Computed values

r2SCAN meta-GGA predicts that tetragonal Zn2Rh5NiB2 [P4/mbm] has a Ni 3d electron count per atom (filled states) of 8.7, an occupied Ni 3d band centre relative to EF of -2.12 eV, a Rh 4d electron count per atom (filled states) of 8.4, an occupied Rh 4d band centre relative to EF of -2.87 eV, a Zn 3d electron count per atom (filled states) of 10 and an occupied Zn 3d band centre relative to EF of -7.11 eV.